{"formula": "monoclinic RbHgSbSe3", "sg": "P2_1/c, monoclinic", "case": "Al_{Hg} defect, 1 of 4 replaced", "xc": "DFT-PBEsol", "calculated energy of the lowest unoccupied state relative to the highest occupied state [eV]": 0.000}
{"formula": "WSSe", "sg": "P-6m2", "case": "N substituting for S, 1 in 8", "xc": "vdW-DF-cx", "calculated energy of the lowest unoccupied state relative to the highest occupied state [eV]": 0.000}
{"formula": "orthorhombic Ge5Si3", "sg": "Amm2, orthorhombic", "case": "Vac_{Ge}^0 defect (site 1 of 4), 48-atom simulation cell", "xc": "hybrid DFT (HSE06)", "calculated energy of the lowest unoccupied state relative to the highest occupied state [eV]": 0.000}
{"formula": "cubic TiMnIrGe", "sg": "F-43m, cubic", "case": "Vac_{Ir}^0 defect, 32-atom simulation cell", "xc": "hybrid DFT (HSE06)", "calculated energy of the lowest unoccupied state relative to the highest occupied state [eV]": 0.165, "total magnetization of the cell [μB]": 3, "maximum local spin moment [μB]": 3.991}